Simulation summary

Task: estimate the r²SCAN+rVV10 result for TaNbRu2Co2 in Imm2 (-1.5% uniaxial strain along [010]).
Answer: D(E) averaged from about 0.2 eV below to about 0.2 eV above EF 1.291 states/eV per atom

Q: What does optB88-vdW give for tetragonal WSi2 in I4/mmm (-2.25% uniaxial strain along [100])?
A: The D(E) averaged from about 0.2 eV below to about 0.2 eV above EF is 0.111 states/eV per atom, the strain energy per atom is 8.340 meV per atom and the longitudinal stress in uniaxial tension (+) or compression (−) is -8.716 GPa.

Q: What does DFT (PBE) give for orthorhombic Ga3 N1 P1 Sb1 in Imm2?
A: The D(E) averaged from about 0.2 eV below to about 0.2 eV above EF is 0.216 states/eV per atom.

Q: What does r2SCAN meta-GGA give for orthorhombic N4 Ta3 W1 in Imm2 (+2% (010) biaxial strain, out-of-plane dimension fixed)?
A: The D(E) averaged from about 0.2 eV below to about 0.2 eV above EF is 0.275 states/eV per atom, the strain energy per atom is 21.83 meV per atom and the mean in-plane stress σ∥ (positive = tensile) is 15.87 GPa.